DFT results

KCu2F7 [I4/mmm, #139] by r²SCAN -> magnetization M 0.0 μB/atom
AuVO4 [C2/c, #15] by GGA-PBE -> magnetization M 0.0 μB/atom